Computed values

Formula  Case  Theory  Remark  Result
amorphous In-Ga-Zn-O (In:Ga:Zn = 5:1:3)  In atom (bonded to 4 O and 1 H; to 5 O without the defect; 1.96 Å from the defect) at an O vacancy holding one H (charge +1; as H on metal; the missing O was bonded to 3 In and 1 Zn; nearest metals In at 2.0 Å, In at 2.2 Å, Zn at 2.2 Å, In at 2.7 Å and In at 3.5 Å)  r2SCAN  such values missed their lab check, which had only other elements; a learned potential made the glass; the sign means little, as η is near 1  C_Q (e²qQ/h) of ¹¹⁵In -199 MHz; EFG asymmetry parameter η 0.97
amorphous In-Ga oxide (In:Ga = 3:1)  In atom (bonded to 5 O; 3.06 Å from the defect) at an O vacancy holding two H (charge 0; as two H on metals; the missing O was bonded to 1 In and 2 Ga; nearest metals Ga at 1.8 Å, In at 2.2 Å, Ga at 2.5 Å, Ga at 2.9 Å and Ga at 3.5 Å)  r2SCAN  such values missed their lab check, which had only other elements; a learned potential made the glass  C_Q (e²qQ/h) of ¹¹⁵In 236 MHz; EFG asymmetry parameter η 0.33
amorphous InGaZnO4 (cooled at 270 K/ps)  In atom (bonded to 5 O; 3.92 Å from the defect) at an O vacancy (charge 0; the missing O was bonded to 2 In and 1 Zn; nearest metals Zn at 1.7 Å, In at 1.9 Å, In at 2.4 Å, Zn at 2.9 Å and Zn at 3.1 Å)  r2SCAN  such values missed their lab check, which had only other elements; a learned potential made the glass  C_Q (e²qQ/h) of ¹¹⁵In -202 MHz; EFG asymmetry parameter η 0.85
amorphous In-Ga-Zn-O (In:Ga:Zn = 3:1:1)  In atom (bonded to 6 O; 3.94 Å from the defect) at interstitial H (charge +1; as a hydroxyl; nearest metals In at 2.4 Å, In at 2.8 Å, Zn at 2.8 Å, In at 2.8 Å and In at 2.9 Å)  HSE06 on r2SCAN geometries  such values missed their lab check, which had only other elements; a learned potential made the glass  C_Q (e²qQ/h) of ¹¹⁵In -180 MHz
amorphous In-Ga-Zn-O (In:Ga:Zn = 2:3:1)  In atom (bonded to 6 O; to 5 O without the defect; 2.89 Å from the defect) at interstitial H (charge -1; as a hydroxyl; nearest metals Ga at 2.5 Å, Ga at 2.6 Å, Ga at 2.6 Å, In at 2.9 Å and In at 2.9 Å)  HSE06 on r2SCAN geometries  such values missed their lab check, which had only other elements; a learned potential made the glass; it may ionize in a larger cell; metals trap two of the electrons, and in HSE06 such forms are almost never as stable as charge +1  C_Q (e²qQ/h) of ¹¹⁵In 129 MHz
amorphous In-Ga-Zn oxide (In:Ga:Zn = 3:1:2)  In atom (bonded to 6 O at 2.06 to 2.53 Å), defect-free, quenched sample 6  HSE06 on r2SCAN geometries  such values missed their lab check, which had only other elements; a learned potential made the glass  C_Q (e²qQ/h) of ¹¹⁵In -115 MHz
amorphous In-Ga-Zn oxide (In:Ga:Zn = 1:2:1)  In atom (neighbours O at 2.07, 2.08, 2.28 and 2.40 Å; H at 1.81 Å; nearest metal Ga at 3.05 Å; 1.81 Å from the defect) at an O vacancy holding one H (charge +1; as H on metal; the missing O was bonded to 3 In and 1 Ga; nearest metals In at 1.9 Å, In at 2.5 Å, In at 2.6 Å, Ga at 2.7 Å and Zn at 3.0 Å)  LAK on r2SCAN geometries  such values missed their lab check, which had only other elements; a learned potential made the glass; includes a lasting rearrangement of the glass  C_Q (e²qQ/h) of ¹¹⁵In 244 MHz; EFG asymmetry parameter η 0.20
amorphous In-Ga-Zn-O (In:Ga:Zn = 2:1:1)  In atom (bonded to 5 O; 2.83 Å from the defect) at interstitial H (charge +1; as a hydroxyl; nearest metals Zn at 2.2 Å, Ga at 2.4 Å, Zn at 2.4 Å, In at 2.6 Å and In at 2.8 Å)  LAK on r2SCAN geometries  such values missed their lab check, which had only other elements; a learned potential made the glass  C_Q (e²qQ/h) of ¹¹⁵In -175 MHz